Computed values

According to HSE06+D3(BJ)-ATM, α-CuInSe2 (110) (8.3 Å thick layer) has an electron affinity χ of 4.22 eV. In the lab, CuInSe2 (I-42d) shows an electron affinity of 4.6 eV.

At the DFT-HSE06 level, the Cd_{Li} defect in LiAuS (space group Fddd, no. 70) (1 out of 8) (remark: doubtful: the moment doesn't fit the electron count, so bands are partly filled on this k-mesh) shows a theoretical widest DOS gap near the Fermi level EF of 1.573 eV, a theoretical gap between the highest occupied and lowest unoccupied levels of 0.000 eV, a cell spin magnetic moment of 0.747 μB and a largest on-site spin moment of 0.165 μB.